Calculated properties

Formula & Space group & Case & Functional & Remark & Net magnetic moment [μB per atom] \\
\hline
tetragonal RhNi$_{5}$Cu$_{4}$ & P4/mmm & - & DFT-r2SCAN & - & 0.3 \\
RbOsBr6 & R-3m & at 1 GPa & DFT-r2SCAN & doubtful: two programs disagree under PBEsol & 0.4 \\